DFT results

* HfO2 in Pca21, Ta on Hf's site, charge -1, spin 1, about C1 symmetry, nucleus: O with 3 Hf at 2.11 to 2.22 Å and 1 Ta at 2.19 Å, 2.19 Å from the atom with the most spin: HSE06 (remark: the electron may be partly the host's own) isotropic hyperfine interaction with the oxygen-17 nucleus 0.71 MHz, electron–nuclear dipolar coupling constant T for ¹⁷O (A∥ = A_iso + 2T) 2.11 MHz, ¹⁷O quadrupolar coupling constant C_Q -1.62 MHz, asymmetry parameter η 0.63, N↑ − N↓ in the atom's Voronoi cell 0.073 electrons, p-orbital spin population in the atom's PAW sphere 0.014 electrons
* monoclinic ZrO2 in P21/c, monoclinic, Ge_Zr–Nb_Zr pair, charge 0, spin 1/2, about C1 symmetry, nucleus: O with 1 Ge at 1.84 Å and 2 Zr at 2.12 to 2.16 Å, 1.84 Å from the atom with the most spin: PBEsol on HSE06 geometries (remark: this charge is never the stable one) isotropic hyperfine interaction with the oxygen-17 nucleus -60.5 MHz, electron–nuclear dipolar coupling constant T for ¹⁷O (A∥ = A_iso + 2T) -12.4 MHz, ¹⁷O quadrupolar coupling constant C_Q -4.42 MHz, N↑ − N↓ in the atom's Voronoi cell 0.080 electrons
* α-Al2O3, C_O–Ga_Al pair, charge -1, spin 1/2, about C1 symmetry, nucleus: O with 4 Al at 1.86 to 1.94 Å, 2.87 Å from the atom with the most spin: PBEsol on HSE06 geometries isotropic hyperfine interaction with the oxygen-17 nucleus -8.07 MHz, electron–nuclear dipolar coupling constant T for ¹⁷O (A∥ = A_iso + 2T) -2.74 MHz, ¹⁷O quadrupolar coupling constant C_Q 2.10 MHz, N↑ − N↓ in the atom's Voronoi cell 0.017 electrons